Calculated properties

According to G0W0@ωB97X-D3(BJ)//ωB97X-D3(BJ), gaseous CFCl2I (name: dichlorofluoroiodomethane) (remark: not checked against measurements) has an ionization energy of occupied level 9, counted from the highest, degenerate levels grouped of 21.2 eV, an ionization energy of occupied level 10, counted from the highest, degenerate levels grouped of 23.0 eV, an ionization energy of occupied level 11, counted from the highest, degenerate levels grouped of 26.1 eV, an ionization energy of occupied level 12, counted from the highest, degenerate levels grouped of 28.3 eV and an ionization energy of occupied level 13, counted from the highest, degenerate levels grouped of 39.2 eV.
According to r2SCAN molecular dynamics, the recoil ejection of O from the surface of initially bare Ru(0001), then modified (added O: 5.3 per nm²) (kick along the outward normal to the O atom, which has 3 O-Ru bonds to the surface and is outermost, 0.76 nm² cell at 0 K, one trajectory after a recoil of 5.67 eV) has an atomic-sphere magnetic moment of the O at t = 6.82 fs of 0.00 μ_B, an atomic-sphere magnetic moment of the O at t = 15.82 fs of 0.95 μ_B, an atomic-sphere magnetic moment of the O at t = 29.09 fs of 1.24 μ_B, an atomic-sphere magnetic moment of the O at t = 43.62 fs of 1.38 μ_B and an atomic-sphere magnetic moment of the O at t = 64.62 fs of 1.45 μ_B.